First-principles data

crystal & case & method & result \\
\hline
gaseous [(CuI)2]⁺ & doublet, cation of: copper monoiodide dimer & ωB97X-D3(BJ) & R_Cu–Cu 2.759 angstrom; smallest Cu–I separation 2.468 angstrom \\
gaseous [(CuF)2]⁻ & doublet, anion of: copper monofluoride dimer & ωB97X-D3(BJ) & R_Cu–Cu 2.746 angstrom; smallest Cu–F separation 1.807 angstrom \\